First-principles data

According to r²SCAN, TaCuZn in I4mm, tetragonal has a states at the Fermi level per eV per atom of its element (Ta 5d) of 0.93, a states at the Fermi level per eV per atom of its element (Cu 3d) of 0.14 and a states at the Fermi level per eV per atom of its element (Zn 3d) of 0.019.